Computed values

TiW$_{2}$O$_{6}$(021) surface in P2$_{1}$/c | DFT (r2SCAN) | surface energy per unit area: 1.3 J/m^2
BaIrGa4 in Pmma, (012) surface | DFT (r2SCAN) | surface energy per unit area: 0.9 J/m^2
Ba$_{2}$AuI$_{3}$(101) surface in P2$_{1}$/m | DFT (r2SCAN) | surface energy per unit area: 0.2 J/m^2
KZr$_{2}$O$_{2}$N(10$\bar{1}$1) surface in P6$_{3}$mc | DFT (r2SCAN) (remark: may be polar) | surface energy per unit area: 1.3 J/m^2